Calculated properties

| formula | space group | system | method | lattice constant a [Å] | lattice constant c [Å] | density [g/cm³] | mean distance to the nearest neighbour [Å] | shortest distance from N to its first shell of neighbours [Å] | longest distance from N to its first shell of neighbours [Å] |
|---|---|---|---|---|---|---|---|---|---|
| tantalum tungsten nitride (Ta$_2$WN$_3$) | #174 | under uniaxial strain of -1.5% in the [0001] direction | DFT (PBE) | 5.220 | 2.874 | 14.39 | 2.082 | 2.044 | 2.165 |